First-principles data

Fe on B's site in Al7BN8 [Cm] (an ordered alloy) was studied in DD-RSH-CAM, where its nearest-neighbour Fe–N distance, charge state +1 equals 1.94 Å, its magnitude of the Fe displacement from its lattice site for defect charge +1 equals 0.15 Å, its nearest-neighbour Fe–N distance, charge state 0 equals 1.98 Å, its magnitude of the Fe displacement from its lattice site for defect charge 0 equals 0.09 Å, its nearest-neighbour Fe–N distance, charge state -1 equals 2.08 Å and its magnitude of the Fe displacement from its lattice site for defect charge -1 equals 0.11 Å. Within LAK on r2SCAN geometries, an O atom (bonded to 4 Zn; 3.17 Å from the defect) at an O vacancy (charge +2; the missing O was bonded to 1 Ga and 3 Zn; nearest metals Zn at 2.1 Å, Zn at 2.3 Å, Zn at 2.5 Å, Ga at 3.1 Å and Zn at 3.3 Å) in amorphous Ga-Zn oxide (Ga:Zn = 1:2) (remark: such values missed their lab check; a learned potential made the glass; includes a lasting rearrangement of the glass) is found to have a nuclear quadrupole coupling constant C_Q of ¹⁷O of 1.11 MHz. the aqueous cleavage of the Si-O bond of Si(NH2)3-OSiH3 (a cluster model of silicon oxynitride) by HF with H3PO4 (3 further explicit waters, etchant at 1 mol/L, its parts already together, associative path) was studied in LC-ωPBE-D3(BJ)/SMD//B3LYP-D4 (remark: this method missed its lab check; probably overstates the barrier, as another protonated group would leave first; a deeper minimum may come first, from which it would be higher), where its free energy of activation ΔG_act (25 °C, max. rise from reactants or any prior minimum) equals 102.3 kJ mol⁻¹ and its common logarithm of the transition-state theory (TST) rate per bond per second with 1 molar pre-associated etchant at 25 °C equals -5.1. Within HSE06 ΔSCF on r2SCAN geometries, an In atom (neighbours O at 2.11, 2.12, 2.14 and 2.36 Å; H at 1.78 Å; nearest metal Ga at 3.04 Å; 1.78 Å from the defect) at interstitial H (charge -1; as H on metal; nearest metals In at 1.8 Å, In at 2.0 Å, Ga at 2.4 Å, Ga at 3.3 Å and Ga at 3.6 Å) in amorphous In-Ga-O with In:Ga = 2:1 (remark: not checked against measurements; a learned potential made the glass; usually not the lowest form at this charge; without the cell's charged background, about 0.2 eV higher per unit of positive charge) is found to have a XPS chemical shift ΔE_b of the In 3d level relative to its mean in the defect-free film of -0.03 eV. CH* on Al/Rh-terminated RhAl(110) precovered with 5.9 Al(CH3)/nm² (surface cell area 1.01 nm²) was studied in optB88-vdW//rev-vdW-DF2 (remark: the same calculation in rev-vdW-DF2 missed its lab check on clean surfaces; an adsorbed state may be short-lived), where its E_f (vs. CH4(g), H2(g)) equals 2.53 eV and its change in adsorption energy relative to the clean surface (positive = weaker binding) equals 0.80 eV. Randomly placed Mg atoms on Ti sites in TiSi2 [Fddd] (6.2 per 100 lattice sites, or 19% of the Ti sites) was studied in LDA on PBEsol geometries, where its density of states at the Fermi level equals 0.40 states/(eV atom). Within r2SCAN ΔSCF on r2SCAN+rVV10 geometries, a C atom (bonded to 3 H and Pt, and to Ru of the surface) of intact adsorbed Pt(MeCp)Me3 on O(2×2)/Ru(0001) surface with hcp-site O at 1/4 ML coverage (surface concentration Γ = 0.99 nm⁻²) (remark: not checked against measurements; partly dissociated, with a bond stretched by over 18%) is found to have a C 1s XPS chemical shift vs. C bonded to 3 H and Pt in gas-phase (MeCp)PtMe3 (adsorbate-free surface work function added) of -0.85 eV and an initial-state part of the C 1s shift (relative to C bonded to 3 H and Pt in gaseous Pt(MeCp)Me3, after adding the adsorbate-free surface's work function) of 1.75 eV. Within DD-r2SCAN + one-dimensional multiphonon theory with HSE06 coupling, Cr_Ti in rutile TiO2 (M_tot = 0 μ_B at q = +2, M_tot = 1 μ_B at q = +1) (remark: a lower electronic state was found; depends on the cell's size; the host also self-traps holes; other routes probably dominate; such values missed their lab check badly, and real capture can be far faster) is found to have a direct MPE hole capture cross section at 300 K (initial charge +1) of 6.7e-19 cm². A C atom (in a molecule with no bond to the surface; bonded to H and 2 C; one of 2 alike) of intact adsorbed pyrrole on amorphous HfO2 with 6.7 OH per nm² (coverage 0.84 per nm²) was studied in r2SCAN on r2SCAN+rVV10 geometries (remark: one small patch, and a learned potential made the glass), where its ground-state q_Bader(C) equals 0.05 e, its Bader atomic charge q(C) in the core-hole final state, hole charge counted equals -1.23 e, its Bader electrons gained by the adsorbate upon core-hole creation (overestimates the charge transfer) equals 0.11 and its initial-state C 1s CLS range over like atoms (max − min) equals 0.10 eV. An O atom (neighbours Ga at 1.87 Å (which has 4 O), Ga at 1.93 Å (4 O), Ga at 1.95 Å (5 O); 2.26 Å from the defect) at an O vacancy (charge 0; the missing O was bonded to 1 In and 2 Ga; nearest metals Ga at 1.6 Å, Ga at 2.1 Å, In at 2.2 Å, Ga at 3.0 Å and Ga at 3.3 Å) in amorphous In-Ga-O with In:Ga = 1:5 was studied in LAK ΔSCF on r2SCAN geometries (remark: not checked against measurements; a learned potential made the glass), where its XPS chemical shift ΔE_b of the O 1s level relative to its mean in the defect-free film equals 0.38 eV. Within RPBE//r2SCAN+rVV10, the reaction In(CH3)3(g) + H* → In(CH3)2* + CH4(g) (exchange with a surface group; the molecule's C atom bonds to the surface group's H atom, and the rest of the molecule stays on the surface) at a surface In atom on InN(0001) surface with hydrogen adatoms (0.75 ML H coverage, 1.30 nm² surface cell) (remark: not checked against measurements; a carrier lies partly on the slab's underside; its electronic state is in doubt; other bonds change too; the product isn't quite the equation's) is found to have an energy of the separated products relative to the separated reactants of -0.94 eV and a desorption energy of the gaseous product of -0.20 eV. wurtzite AlN with Mg on 8.33% of the cation sites and Hf on 8.33% of the cation sites ((0001) film at +1% biaxial strain, one quasi-random Al40Mg4Hf4N48 cell, uniform polarization reversal through the layered hexagonal structure) was studied in HSE06 on r2SCAN+rVV10 geometries, where its calculated band-gap energy (at the transition state) equals 3.08 eV.